Computed values

| compound | case | functional | calculated band gap [eV] |
|---|---|---|---|
| Bi3 Ga1 In2 S9 | 2D sheet | LDA (VWN) | 1.39 |